r2SCAN+U predicts that PdMoO$_4$ (C2/c) has a density of 4.55 g/cm^3 and an energy relative to the most stable decomposition products of 76 meV per atom.
r2SCAN+rVV10 gives the Tl$_3$AgI$_4$(011) surface (Pmmn) a surface energy of 0.22 J m⁻².
r²SCAN predicts that Zr4PbO2 (P63/mmc) has a compression modulus of 147 GPa.
r²SCAN predicts that ZnRe$_2$O$_8$ (P$\bar{3}$m1) has a density of 5.24 g/cm^3, an energy relative to the most stable decomposition products of -107 meV per atom and a cohesive energy of 5.32 eV atom⁻¹. Measurements on ZnRe2O8 (phase not stated) find a density of 5.46 g/cm³.
r2SCAN+rVV10 predicts that Na$_3$Al$_2$H$_9$ (P6$_3$/m) has an energy relative to the most stable decomposition products of 62 meV per atom.
r²SCAN predicts that the Sc$_8$ThGe$_2$S$_8$(001) surface (Cmcm) has a work function Φ of 3.66 eV.
r²SCAN predicts that hydrogen at an interstitial site ($\mathrm{H_{i}}$) in ZnMoN$_2$ (P6$_3$mc) has a ΔV$_{rel}$(H_i) of 4.4 Å^3 and a Δμ$_{tot}$ of the cell upon incorporation of a single H atom of 0.00 Bohr magnetons.
r²SCAN predicts that Hf$_3$Zr$_4$TaC$_4$N$_4$ (I4/mmm) has a net magnetic moment μ of 0.00 μ_B/atom.
r2SCAN+rVV10 predicts that the ScZr$_2$N$_2$(01$\bar{1}$5) surface (R$\bar{3}$m) has a surface energy of 1.63 J m⁻².
r²SCAN predicts that the RuIr$_2$B$_2$(20$\bar{2}$1) surface (P6$_3$/mmc) has a surface energy of 2.27 J m⁻².
r²SCAN gives TaPt$_4$ (I4/m) a mean specific surface energy of the Wulff polyhedron of 1.93 J m⁻², a flatness of the crystal's equilibrium form of 1, an elongation ratio of the Wulff shape of 1.02, a sphericity of the Wulff shape of 0.93 and an energy of formation for a particle 5 nanometres in size of -0.352 eV atom⁻¹.
r2SCAN+rVV10 gives Rb$_5$Ce$_2$GdS$_8$ (C2/m) (remark: the magnetic order is undecided) a max. atomic moment of 6.97 Bohr magnetons and a volume magnetization μ$_{0M}$ of 0.06 T.